PBEsol+SOC run on B1 uranium arsenide finished: density of electronic states g(E) within roughly 0.2 eV on either side of the Fermi level = 3.224 states/eV per atom, maximum site-projected spin moment = 1.562 Bohr magnetons, largest magnitude of the atomic orbital moment μL = 2.396 Bohr magnetons, total energy with respect to the Pm-3m structure = -150.7 meV atom⁻¹ [lab value: ordered moment 1.92 μB (NaCl type, for U, type I phase, just above the 63 K moment-jump transition, neutron diffraction)]
AM05 run on Ti2AlC MAX phase (space group P63/mmc), +4.5% (10-10) biaxial strain finished: density of electronic states g(E) within roughly 0.2 eV on either side of the Fermi level = 0.379 states/eV per atom
TM run on tetragonal Cd5Cu (space group P4/mmm) finished: density of electronic states g(E) within roughly 0.2 eV on either side of the Fermi level = 0.353 states/eV per atom
rSCAN run on L12 TaCo3 (space group Pm-3m), +0.75% shear strain between [001] and [110] finished: density of electronic states g(E) within roughly 0.2 eV on either side of the Fermi level = 0.734 states/eV per atom, ⟨vF⟩ = 2.919 10⁵ m/s, strain energy Es = 0.252 meV atom⁻¹, shear component of the stress tensor = 1.407 GPa
BLYP run on trigonal HfV3Al2C2 (space group P3m1) finished: density of electronic states g(E) within roughly 0.2 eV on either side of the Fermi level = 0.528 states/eV per atom
PBEsol run on monoclinic RhCo2Cu2Al5 (space group C2/m) finished: density of electronic states g(E) within roughly 0.2 eV on either side of the Fermi level = 0.476 states/eV per atom
PBEsol+SOC run on rhombohedral Sc2Ir3In2 (space group R3m) finished: density of electronic states g(E) within roughly 0.2 eV on either side of the Fermi level = 0.621 states/eV per atom
HSE06 run on orthorhombic Zr2CoPd3Ge3 (space group Amm2) finished: density of electronic states g(E) within roughly 0.2 eV on either side of the Fermi level = 0.471 states/eV per atom
r2SCAN run on tetragonal Fe4Pt3 (space group I4/mmm) finished: density of electronic states g(E) within roughly 0.2 eV on either side of the Fermi level = 0.591 states/eV per atom, spin polarisation in the vicinity of the Fermi level = -53.29 %, maximum site-projected spin moment = 3.173 Bohr magnetons
mBEEF run on orthorhombic BaAg2ZnPb (space group Imm2) finished: density of electronic states g(E) within roughly 0.2 eV on either side of the Fermi level = 0.351 states/eV per atom
PBEsol run on tetragonal VRh8 (space group I4/mmm), P = 6 GPa finished: density of electronic states g(E) within roughly 0.2 eV on either side of the Fermi level = 1.051 states/eV per atom
WC run on orthorhombic copper germanium sulfide (Cu2GeS3) (space group Imm2) finished: density of electronic states g(E) within roughly 0.2 eV on either side of the Fermi level = 0.087 states/eV per atom
r2SCAN run on Pd3In2 (space group Fddd), on the lattice of Au3In2 finished: density of electronic states g(E) within roughly 0.2 eV on either side of the Fermi level = 0.425 states/eV per atom
LDA run on V3Cr3Ge2 (space group Pmm2), +3% shear strain between [010] and [001] finished: density of electronic states g(E) within roughly 0.2 eV on either side of the Fermi level = 0.487 states/eV per atom
r2SCAN run on Mg2ScHg (space group I4/mmm) finished: density of electronic states g(E) within roughly 0.2 eV on either side of the Fermi level = 0.368 states/eV per atom
HISS run on cubic Zr3Pd (space group Pm-3n) finished: density of electronic states g(E) within roughly 0.2 eV on either side of the Fermi level = 0.808 states/eV per atom, Hill-averaged shear modulus GH = 25.57 GPa, modulus of elasticity (Hill average) = 71.77 GPa, stiffness matrix element C11 = 189.9 GPa, stiffness matrix element C12 = 91.14 GPa, stiffness matrix element C44 = 15.91 GPa
PBEsol run on monoclinic NbAl6 (space group C2/m), +1.6% axial strain in the [001] direction finished: density of electronic states g(E) within roughly 0.2 eV on either side of the Fermi level = 0.479 states/eV per atom, strain energy Es = 2.175 meV atom⁻¹, uniaxial stress σ (positive in tension) = 2.724 GPa
PBEsol run on orthorhombic Ba2Sr2LiZn (space group Amm2), fixed Ba2Ca2LiZn cell finished: density of electronic states g(E) within roughly 0.2 eV on either side of the Fermi level = 1.153 states/eV per atom
r2SCAN-L run on monoclinic Ga3BN2As2 (space group Pm) finished: density of electronic states g(E) within roughly 0.2 eV on either side of the Fermi level = 0.018 states/eV per atom
HSE06 run on tetragonal TiRh (space group P4/mmm), +2% (001) biaxial strain, out-of-plane dimension fixed finished: density of electronic states g(E) within roughly 0.2 eV on either side of the Fermi level = 0.780 states/eV per atom, ⟨vF⟩ = 5.396 10⁵ m/s
optB88-vdW run on MoSiO2 (space group P3m1), at 2 GPa finished: density of electronic states g(E) within roughly 0.2 eV on either side of the Fermi level = 0.309 states/eV per atom, ⟨vF⟩ = 5.658 10⁵ m/s
HSE06+D3(BJ) run on hexagonal AsS2 (space group P63/mmc) finished: density of electronic states g(E) within roughly 0.2 eV on either side of the Fermi level = 0.448 states/eV per atom
v2-sregTM run on monoclinic In2AlSb3 (space group C2/m) finished: density of electronic states g(E) within roughly 0.2 eV on either side of the Fermi level = 0.378 states/eV per atom
LDA run on orthorhombic CuCo5 (space group Cmmm), +2.25% (100) biaxial strain finished: density of electronic states g(E) within roughly 0.2 eV on either side of the Fermi level = 1.160 states/eV per atom, spin polarisation in the vicinity of the Fermi level = -69.79 %, maximum site-projected spin moment = 1.624 Bohr magnetons
WC run on V5MnFe4 (space group P4/mmm) finished: density of electronic states g(E) within roughly 0.2 eV on either side of the Fermi level = 1.091 states/eV per atom, spin polarisation in the vicinity of the Fermi level = 49.80 %, maximum site-projected spin moment = 1.463 Bohr magnetons
HSEsol run on tetragonal MnCo2Al3 (space group P4/mmm) finished: density of electronic states g(E) within roughly 0.2 eV on either side of the Fermi level = 0.202 states/eV per atom, spin polarisation in the vicinity of the Fermi level = 5.28 %, maximum site-projected spin moment = 4.145 Bohr magnetons
MS2 run on orthorhombic W2Co3Ag3 (space group Amm2) finished: density of electronic states g(E) within roughly 0.2 eV on either side of the Fermi level = 0.981 states/eV per atom
r2SCAN run on orthorhombic BaIrGa2 (space group Cmmm) finished: density of electronic states g(E) within roughly 0.2 eV on either side of the Fermi level = 0.615 states/eV per atom, total energy with respect to the Cmcm structure = 111.9 meV atom⁻¹
r2SCAN run on Zn4SSeTe2 (space group C2/m) finished: density of electronic states g(E) within roughly 0.2 eV on either side of the Fermi level = 0.233 states/eV per atom
HSE12s run on hexagonal TiPdGe (space group P-62m), +1.6% axial strain in the [0001] direction finished: density of electronic states g(E) within roughly 0.2 eV on either side of the Fermi level = 0.253 states/eV per atom, strain energy Es = 1.585 meV atom⁻¹, uniaxial stress σ (positive in tension) = 1.984 GPa
r2SCAN run on cubic IrSn2 (space group Fm-3m), +1.6% (001) biaxial strain, out-of-plane dimension fixed finished: density of electronic states g(E) within roughly 0.2 eV on either side of the Fermi level = 0.433 states/eV per atom, ⟨vF⟩ = 7.689 10⁵ m/s, strain energy Es = 9.188 meV atom⁻¹, average in-plane stress (tensile positive) = 4.194 GPa
HISS run on MnFe5Tl4 (space group P4/mmm), on the lattice of MnFe5Al4 (remark: doubtful: the cell isn't fully relaxed) finished: density of electronic states g(E) within roughly 0.2 eV on either side of the Fermi level = 0.277 states/eV per atom, spin polarisation in the vicinity of the Fermi level = -25.66 %, maximum site-projected spin moment = 3.940 Bohr magnetons